DFT results

* β-tungsten monoboride(100), 9.5 Å film: HSE electronic density of states near the Fermi level (within about 0.2 eV) 0.320 states/eV per atom
* HfZr2STe5 [Cm], two-dimensional structure, 1 layer: rev-vdW-DF2 electronic density of states near the Fermi level (within about 0.2 eV) 0.265 states/eV per atom
* HfPtCuIn(110) [F-43m], 4.6 Å film: HSE electronic density of states near the Fermi level (within about 0.2 eV) 0.537 states/eV per atom
* SnGe3(010) [Imm2], 13.7 Å film, hydrogen-capped: DFT-LDA electronic density of states near the Fermi level (within about 0.2 eV) 0.029 states/eV per atom
* MnRh3Ga2(11-20) [P-3m1], 4.2 Å film: GGA-PBEsol electronic density of states near the Fermi level (within about 0.2 eV) 0.780 states/eV per atom, spin polarization near the Fermi level 22.12 %, maximum atom-resolved spin moment 3.650 Bohr magnetons
* Sr2NbO4 [I4/mmm], (100) surface, 6.0 Å film: TASK electronic density of states near the Fermi level (within about 0.2 eV) 0.315 states/eV per atom
* Al2PAs(11-20) [P-6m2], 10.9 Å film: PBEsol+D3(BJ) (remark: doubtful) electronic density of states near the Fermi level (within about 0.2 eV) 0.280 states/eV per atom
* Ti2Ta, (10-11) thin film, about 9 Å thick, with Zr for the outermost Ti: SOGGA electronic density of states near the Fermi level (within about 0.2 eV) 1.553 states/eV per atom